First-principles data

[r2SCAN meta-GGA] tetragonal ThHTe (P4/nmm, no. 129): D_calc = 9.38 g/cm3, formation energy ΔEcp relative to the most competing phases = 81 meV/atom, cohesive energy per atom = 4.51 eV/atom, Fermi-level density of states = 0.54 per eV per atom
[r2SCAN meta-GGA] triclinic BaReOs3Si4 (P1, no. 1): D_calc = 10.33 g/cm3, formation energy ΔEcp relative to the most competing phases = 168 meV/atom, cohesive energy per atom = 6.15 eV/atom, Fermi-level density of states = 0.42 per eV per atom
[r2SCAN+rVV10] orthorhombic Cd2BiSb (P212121, no. 19): D_calc = 7.68 g/cm3, cohesive energy per atom = 2.02 eV/atom, Fermi-level density of states = 0.012 per eV per atom
[r2SCAN meta-GGA] rhombohedral Sr3LaTiNb3O12 (R-3m, no. 166): D_calc = 5.91 g/cm3, formation energy ΔEcp relative to the most competing phases = 60 meV/atom, cohesive energy per atom = 6.55 eV/atom, Fermi-level density of states = 0.29 per eV per atom